PbTlSeI (space group R3m, no. 160) by r2SCAN+rVV10 → conduction-band density-of-states effective mass 1.1 m₀, Nc at 300 K 2.9e+19 cm^-3, E_CB2 − E_CB1 1.54 eV, hole effective mass 0.36 m₀, DOS effective mass m*_DOS (holes) 0.35 m₀, hole effective density of states (Nv) at 300 K 5.1e+18 cm^-3
IrBa3KO6 (space group R-3c, no. 167) by r²SCAN → conduction-band density-of-states effective mass 17 m₀, Nc at 300 K 1.8e+21 cm^-3, CB1–CB2 separation within the CBM spin channel 0.00 eV, hole effective mass 15 m₀, DOS effective mass m*_DOS (holes) 13 m₀, hole effective density of states (Nv) at 300 K 1.1e+21 cm^-3
tantalum pentabromide (space group C2/m, no. 12) by r2SCAN+rVV10 → conduction-band density-of-states effective mass 5.9 m₀, Nc at 300 K 3.6e+20 cm^-3, E_CB2 − E_CB1 0.00 eV, hole effective mass 4.1 m₀, DOS effective mass m*_DOS (holes) 3.8 m₀, hole effective density of states (Nv) at 300 K 1.9e+20 cm^-3
(C8H6O4)(C4H4N2) (space group P-1) by r2SCAN+rVV10 → conduction-band density-of-states effective mass 8.0 m₀, Nc at 300 K 5.6e+20 cm^-3, E_CB2 − E_CB1 0.04 eV, hole effective mass 2.2 m₀, DOS effective mass m*_DOS (holes) 4.3 m₀, hole effective density of states (Nv) at 300 K 2.2e+20 cm^-3